Simulation summary

r2SCAN predicts that Y2RhTl8 (P4/mmm) has an elastic shear modulus of 21.1 GPa and an E of 57 GPa.
r2SCAN predicts that ScLiSi₂O₆ pyroxene (C2/c, no. 15) has a magnetic moment per atom of 0.00 μB/atom.
r2SCAN predicts that Cd₂Tl₂Te₃ (Pnma, no. 62) has a magnetic moment per atom of 0.00 μB/atom.
HSE06 predicts that Mo₂Sc₃K₅S₁₀ (C2/m, no. 12) has a computed electronic band gap of 1.91 eV.
PBE gives CsCl-type TiC an E_f of 0.35 eV/atom. Experiment gives TiC (cubic face-centered, Fm-3m) a formation enthalpy of -43.9 kcal/mol.
HSE06 gives LiAgIn2Po4 (I-4) a computed lowest direct bandgap of 0.59 eV.
r2SCAN+U gives CrCoNaF₆ (R3, no. 146) a max. atomic moment of 2.64 μ_B, a net magnetization of 0.62 T and an energy gain of the FM state over the most stable alternative spin configuration of 2.1 meV per magnetic atom.
r2SCAN+rVV10 gives InKTe₂ (I4/mcm, no. 140) a B0 of 22 GPa.